When the reaction Mo(MeCp)(CO)2(NO) → Mo(MeCp)(CO)(NO)* + CO (Mo(MeCp)(CO)2(NO) = dicarbonyl(methylcyclopentadienyl)(nitrosyl)molybdenum) at a full inhibitor layer of acetic acid (bound by AcOH + OH* → C2H3O2* + H2O; 3.4 per nm²) on a-SiO2 with a surface OH coverage of 4.1 per nm² (supercell area of 1.45 nm²) is calculated with rev-vdW-DF2//r2SCAN+rVV10 (remark: not checked against measurements; an unconfirmed saddle; one patch of a glass that a learned potential made; the slab has a lower form), the apparent barrier (transition state vs. separated reactants) is 1.43 eV, the reaction barrier from the adsorbed state is 2.05 eV and the transition-state destabilization by the inhibitor (positive if raised), inhibited minus uninhibited surface at their respective best sites is 0.52 eV.
We ran transition-state theory on ωB97M-V//r2SCAN+rVV10 on tricarbonyl(trimethylenemethane)ruthenium adsorbed on a full inhibitor layer of aniline (bound by aniline → aniline*; 3.3 per nm²), less one molecule per cell, on amorphous HfO2 with 6.7 F per nm² (1.19 nm² cell) (remark: not checked against measurements; one patch of a glass that a learned potential made; the slab has a lower form; with estimated vibrations) and found that its activation energy for molecular desorption from the Arrhenius equation at 250 °C is 0.64 eV, its log10 k_des (k_des in s⁻¹) for desorption of the intact molecule at 150 °C is 9.9, its log10 k_des (k_des in s⁻¹) for desorption of the intact molecule at 250 °C is 11.4 and its log10 k_des (k_des in s⁻¹) for desorption of the intact molecule at 350 °C is 12.4.
We ran transition-state theory on r2SCAN+rVV10 on the reaction [C4H9S]* + RuCpEt(CO)2 → [C4H9S]Ru(C5H5)Et(CO)* + CO (RuCpEt(CO)2 = dicarbonyl(cyclopentadienyl)(ethyl)ruthenium) at a full inhibitor layer of butanethiol (bound by BuSH → C4H9S* + ½ H2; 5.6 per nm²) on bare TiN(100) surface (1.78 nm² surface unit cell, gas-phase pressure of 10 Pa) (remark: not checked against measurements; from a constrained structure, not a true saddle; the reference layer relaxed to a lower form; with estimated vibrations) and found that its log10 γ (γ = reaction probability per collision) at 250 °C is -53.5.